Compound, Space group, Case, Method, Remark, Result
amorphous Ga-Zn oxide (Ga:Zn = 1:2), -, "O atom (bonded to 4 Zn at 1.94 to 2.23 Å), defect-free, quenched sample 4", r²SCAN, "such values missed their lab check; a learned potential made the glass; the sign means little, as η is near 1", ¹⁷O NMR quadrupolar coupling parameter C_Q -0.60 MHz; quadrupolar asymmetry parameter η_Q 0.99
zinc-blende GaP, F-43m, "Te on P's site next to a vacancy of Ga, charge -2, atom: Ga with 3 P at 2.35 to 2.36 Å and 1 Te at 2.61 Å, 2.6 Å from the defect", HSE06 ΔSCF on r²SCAN geometries, "such values missed their lab check, which had only other elements; one k-point can split like atoms by about 0.3 eV", ΔE_B(Ga 2p) relative to the perfect crystal -0.45 eV
HfSiO4 in the amorphous state, -, "reaction Si-O + CH3OH → Si-OCH3 + H-O of one molecule with one Si-O bond, one scissile bond (1.62 Å, chosen for a low TS), attacked Si center bound to 4 O, leaving-group O to 1 Si and 2 Hf at 93° and 171° to the scissile bond", r²SCAN+rVV10, not checked against measurements; a learned potential made the glass; other bonds change too; the search is unsure in glasses with a metal, energy of the pre-reaction complex relative to the gas-phase molecule and the bare glass -0.76 eV
"ZrN (100) surface, bare before adsorption, with 1.2 × 10¹⁴ S atoms/cm² adsorbed", -, 0.84 nm² supercell, r²SCAN+rVV10, -, average Bader charge on added S atoms coordinated to 2 Zr -1.16 e; average S–Zr distance for added S with 2 bonded Zr neighbours 2.569 Å
the reaction TaF5* → TaF4* + F* on Si-terminated TaSi2(10-12) precovered with 17.7 Ta per nm², -, 1.53 nm² cell, harmonic transition-state theory on r²SCAN+rVV10//rev-vdW-DF2, "the same calculation in rev-vdW-DF2 missed its lab check on clean surfaces' barriers; an adsorbed state may be short-lived; the layer has a lower arrangement that the search missed; the surface itself rearranges; a lower path, on which other bonds change too, may exist; may be too fast, as any rise to the separated fragments isn't counted", log10 of the forward rate constant in s⁻¹ at 200 °C 7.5; log10 of the forward rate constant in s⁻¹ at 300 °C 8.4; log10 of the forward rate constant in s⁻¹ at 400 °C 9.0
Si2CN4, No. 41, "substitutional Cu on the Si site, for atomic reservoirs at Δμ(Cu) = 0 eV and Δμ(Si) = -2.98 eV, zero being the pure element", r²SCAN with HSE06 band edges, the host itself is unstable; the chemical potentials are unsure; not checked against measurements, "formation energy (charge +2, Fermi level at VBM) 3.03 eV; formation energy (charge +1, Fermi level at VBM) 3.78 eV; formation energy (charge 0, Fermi level at VBM) 4.84 eV; formation energy (charge -1, Fermi level at VBM) 6.17 eV; formation energy (charge -2, Fermi level at VBM) 8.81 eV; defect formation energy with E_F halfway between the VBM and CBM 3.04 eV"
CoCl2(10-14) plus one CoCl2 unit, -, "reaction Co* + NH3(g) → Co(NH3)* at the added Co atom (originally bonded to 4 Cl), 1.49 nm² supercell", rev-vdW-DF2//r²SCAN+rVV10, not checked against measurements, reaction energy of the ligand's uptake -1.49 eV
monoclinic ZrO2, P21/c, "C on O's site next to Mg on Zr's site, charge -1, spin 1/2, on the O site with 3 Zr at a mean 2.09 Å, about C1 symmetry, nucleus: Mg with 6 O at 2.03 to 2.43 Å and 1 C at 2.50 Å, part of the defect, 2.5 Å from the atom with the most spin", r²SCAN on HSE06 geometries, this charge is never the stable one, ²⁵Mg quadrupolar coupling constant C_Q -4.89 MHz; ∫(ρ↑ − ρ↓) dV over the atom's Voronoi cell 0.002 electrons
Mg at the fcc Rh Σ7 (321)[-111] symmetric tilt GB, -, 1 solute atom per 0.81 nm², r²SCAN, only its sign was checked against measurements; the host has moments that may be an artifact, "ΔW_sep per solute atom (Rice-Wang), as-cleaved solute site, negative for embrittlement -0.22 eV; Δ(2γ_int), solute left at its as-cleaved site -0.04 J m⁻²"
amorphous Ga-Zn oxide (Ga:Zn = 5:1), -, "Ga atom (bonded to 4 O; 3.87 Å from the defect) at an O vacancy (charge +2; the missing O was bonded to 3 Ga; nearest metals Ga at 2.2 Å, Ga at 2.4 Å, Ga at 2.5 Å, Ga at 2.5 Å and Ga at 2.8 Å)", HSE06 on r²SCAN geometries, such values missed their lab check; a learned potential made the glass; includes a lasting rearrangement of the glass, ⁷¹Ga quadrupole coupling constant (C_Q) 20.4 MHz
non-crystalline In-Ga oxide of metal composition In:Ga = 2:1, -, "In atom (bonded to 7 O; to 6 O without the defect; 3.50 Å from the defect) at interstitial H (charge -1; as a hydroxyl; nearest metals In at 2.5 Å, Ga at 2.7 Å, In at 2.8 Å, In at 2.8 Å and Ga at 2.9 Å)", LAK on r²SCAN geometries, "such values missed their lab check, which had only other elements; a learned potential made the glass; it may ionize in a larger cell; metals trap two of the electrons, and in HSE06 such forms are almost never as stable as charge +1; includes a lasting rearrangement of the glass", ¹¹⁵In quadrupolar coupling constant C_Q 171 MHz
reaction ZrCpCl2* → ZrCpCl* + Cl* on Al-terminated D023-ZrAl3(110), -, -, RPBE//rev-vdW-DF2, -, activation energy from the adsorbed reactant 0.36 eV
tetragonal TiSrO3, No. 140, "substitutional Ir on the Ti site, N↑ − N↓ equivalent to 3 μB at q = +2 and 2 μB at q = +1", HISS, depends on the cell's size; may include a distortion of the host itself; such values missed their lab check, "PL FWHM (0 K, electron capture, initial charge +2) 0.58 eV"
H loss from adsorbed Mo(NH2)I4 to give Mo(NH)I4* and H* on β-Mo2N(001) with Mo/N termination, -, -, harmonic transition-state theory on rev-vdW-DF2, "this method missed its lab check on barriers; close to its periodic image, so may depend on the cell's size", log10 of the forward rate constant in s⁻¹ at 200 °C 1.8; log10 of the forward rate constant in s⁻¹ at 300 °C 3.8; log10 of the forward rate constant in s⁻¹ at 400 °C 5.3
surface step Pt(PF3)* → Pt* + PF3* on the Si-terminated (011) facet of PtSi (axis convention b < a < c) at 10.1 Si/nm² precoverage, -, supercell area of 1.58 nm², RPBE//rev-vdW-DF2, the surface itself rearranges; the saddle has no imaginary mode on a rigid slab, "E_a of the reverse step, with the products adsorbed apart as the reference 0.47 eV"
"uncovered, distorted (100) face of TaN in its cubic phase", -, "C atom (bonded to 2 H, N and C; one of 4 alike) of intact adsorbed Hf(NEtMe)4, areal coverage of 0.65 per square nanometer", RPBE ΔSCF on r²SCAN+rVV10 geometries, "not checked against measurements; the thin slab distorts; the surface is metastable, as it has a lower form; the slab is probably too thin, so it may be 0.4 eV off; the hole is probably overscreened in this small cell", "core-level C 1s binding-energy shift (relative to C bonded to 2 H, N and C in gaseous Hf(NEtMe)4, after adding the adsorbate-free surface's work function) -1.04 eV"
polar orthorhombic HfO2, No. 29, "Mg–Y defect pair (Mg_Hf–Y_Hf), minimum-energy configuration at every charge state", DD-r²SCAN, the pair may not be bound; its two charges lie on unlike sites or axes; not checked against measurements, "E(-/3-) - E_VBM 1.96 eV; dε(-1/-3)/dP, referenced to the VBM 10 meV/GPa; pressure dependence of the (-1/-3) level depth below E_C, d(E_C − E_T)/dP 1 meV/GPa"
(101)-oriented α-cristobalite SiO2 with 4.9 single surface silanol groups per square nanometer, -, "etch step H(g) → H (on the site's own Si), with the surface's Si-C parted (the first reaction of H• near the Si-O back bond of (*CH2)2(*O)SiF; CH2 in place of two of the site's O neighbours), cell area 1.63 nm²", r²SCAN+rVV10, -, "μ_⊥(products adsorbed) − μ_⊥(initial surface) per cell, positive toward the vacuum -0.02 e Å"
bixbyite In2O3, -, "Sn–Zn defect pair (Sn_In–Zn_In), charge +1, spin 1/2, on the In site with 6 O at a mean 2.19 Å and the In site with 6 O at a mean 2.19 Å, about C1 symmetry, nucleus: In with 6 O at 2.12 to 2.29 Å, 4.79 Å from the atom with the most spin", HSE, "a lower, rearranged state exists; the isotropic part lacks core polarization", isotropic part of the ¹¹⁵In hyperfine interaction -43.4 MHz; ¹¹⁵In anisotropic HF coupling A_aniso (A∥ = A_iso + 2A_aniso) 1.47 MHz
Al(N(CH3)2)(Me-amd) adsorbed on Al-terminated NiAl(100), -, "Me-amd: N,N'-dimethylacetamidinate", rev-vdW-DF2, -, "nearest-neighbor distance from adsorbate Al to surface Al 2.45 Å; d_min(Al–Ni), adsorbate Al to surface Ni 2.71 Å; d_min(N–Al), adsorbate N to surface Al 2.00 Å; d_min(C–Al), adsorbate C to surface Al 2.17 Å; longest aluminum-nitrogen bond length in the adsorbate 1.97 Å; longest carbon-nitrogen bond length in the adsorbate 1.53 Å"
AlN(0001) covered with H, -, "reaction H* + H* → H2(g) (recombinative desorption) at two neighbouring top atoms (Al-H and Al-H), one top atom in four left bare, the rest capped with H, 1.00 nm² cell", RPBE//r²SCAN+rVV10, not checked against measurements, reaction energy to the separated products 2.21 eV; reaction energy excluding product desorption 2.13 eV; volatile by-product desorption energy 0.07 eV
diffusion of the pair of substitutional As and a vacancy on Si sites in bulk C11b WSi2, -, -, r²SCAN, not checked against measurements, migration barrier E_m 1.00 eV
(111)-oriented germanium in which every top surface atom carries one H atom, -, "etch step (*Ge)GeCl3 → *GeCl + GeCl2(g) (GeCl2 leaving; once the site has reacted with 2 HCl), cell area 1.25 nm²", r²SCAN+rVV10, "its k-points omit Γ, so the gap may be too wide", "position of the slab's highest filled level prior to reaction, with the vacuum level set to zero -5.42 eV; vacuum-aligned LUMO level of the starting slab -4.38 eV"
ordered Hf0.5Zr0.5O2, No. 7, "Ta–O defect pair (Ta_Hf–O_i), polar orthorhombic phase, Hf and Zr in alternate (001) planes, charge -2, spin 1/2, about C1 symmetry, nucleus: O with 1 Ta at 2.00 Å, 1 Zr at 2.10 Å, 2 Hf at 2.13 to 2.76 Å and 1 O at 2.27 Å, part of the defect, 2.0 Å from the atom with the most spin", HSE, -, ¹⁷O A_iso 1.09 MHz; A_dip(¹⁷O) (A∥ = A_iso + 2A_dip) -3.71 MHz; ¹⁷O quadrupolar coupling constant C_Q -1.95 MHz; electric field gradient asymmetry parameter 0.29; ∫(ρ↑ − ρ↓) dV over the atom's Voronoi cell 0.029 electrons; local p-channel spin population (PAW-sphere projection) 0.005 electrons
β-ZrF4(100) with one added ZrF4 unit, -, "ligand transfer F* + SiCl3(CH3) → Cl* + SiFCl2(CH3), which hands Cl to the added Zr atom (originally bonded to 6 F), 1.54 nm² cell", HSE06-D3(BJ)//r²SCAN+rVV10, not checked against measurements, "E_ads before reaction (negative = bound) -0.61 eV; ΔE_r from isolated reactants to desorbed products -0.06 eV; reaction energy from the separated reactants to the adsorbed products, before desorption -0.81 eV; ΔE_des of the gaseous product 0.74 eV; reaction energy with the surface in its lowest-energy configuration found, separated reactants to separated products -0.22 eV"
O interstitial near SiO2 on polar-face 4H-SiC, -, "d = 0.6 Å into a-SiO2, interface 2 (4H-SiC C face, (000-1)), 2Si bonded at charge 0, 2Si bonded at charge -2", HISS, one site in one model; a metastable level in HSE06; includes a wider rearrangement of the stack; its rebonding leaves an atom further out short of a bond; the defect moves or rebonds away from this site; the same calculation in HSE06 missed its lab check, (0/-1) charge transition level above the VBM of 4H-SiC 3.38 eV
P substituting for Sc at the coincidence interface of Al3Sc(111) with Ta-terminated WC-type TaN(0001), -, "A = 0.87 nm² per solute, coincidence lattice of 1:4 surface meshes, azimuthal rotation 0°, TaN strained by -1.6% and -1.6%", GGA-PBEsol, "not checked against measurements; an idealized interface, with no sites tried inside the TaN", "lowest segregation energy, referenced to a substitutional site in bulk Al3Sc (negative values favour segregation) -1.34 eV"
additional palladium atom in the amorphous Zr41Si11N48 matrix, -, "optimized from starting points in the largest free-volume pockets, avg. over sites", r²SCAN, not checked against measurements; a learned potential made the glass, E_sol (ref. bulk Pd) -0.18 eV
non-crystalline Ga-Zn oxide of metal composition Ga:Zn = 1:5, -, "O atom (bonded to 4 Zn; 1.92 Å from the defect) at interstitial H (charge +1; as a hydroxyl; nearest metals Zn at 2.3 Å, Zn at 2.3 Å, Zn at 2.5 Å, Zn at 2.6 Å and Zn at 2.6 Å)", HSE06 on r²SCAN geometries, such values missed their lab check; a learned potential made the glass, ¹⁷O NMR quadrupolar coupling parameter C_Q -2.29 MHz
polar orthorhombic Pca2_1 phase of HfO2 with 12.5% of its cations replaced by La plane by plane in adjacent planes normal to its a axis and 3.12% of its O sites vacant for charge compensation, -, "σ = 0, Hf28La4O62 simulation cell, monodomain, direction 1 = longest axis, direction 3 = +P defined from the fluorite structure", GGA-PBEsol, not checked against measurements, 33 component of the piezoelectric stress tensor e -0.65 C m⁻²; 31 component of the piezoelectric stress tensor e -0.59 C m⁻²; 32 component of the piezoelectric stress tensor e -0.77 C m⁻²; 15 component of the piezoelectric stress tensor e 0.04 C m⁻²; 24 component of the piezoelectric stress tensor e 0.81 C m⁻²
Al7BN8, No. 8, "substitutional Ir on the B site, ordered phase of the alloy", G₀W₀@r²SCAN + r²SCAN relaxation energies, "spin-orbit coupling matters here, and is left out; less sure for a partly filled d or f shell; a charge may not be stable; an unsure finite-size correction; the carriers may be the host's own; the host's gap may be too narrow; not converged with the cell's size; not checked against measurements", E(3-/4-) - E_VBM 5.26 eV
a 3-layer stack of GaSe in AbbA BccB AbbA stacking, -, "sites lettered from the bottom, anions in capitals", rev-vdW-DF2, not checked against measurements; sensitive to the choice of valence shells, interlayer binding energy E_b per interface 15.63 meV/Å^2